Formula, Space group, Case, Method, Height above the unrelaxed terrace [Å], Shortest Mo-Cu distance [Å]
Cu, Fm-3m, "solute Mo on the (111) surface, unreconstructed, with the A step (close-packed, with a square microfacet), on the vicinal (557) surface with terraces 12.4 Å wide, one Mo per 7.6 Å of step, with Mo in place of a top-layer Cu atom in the terrace's middle", PBEsol, 0.00, 2.54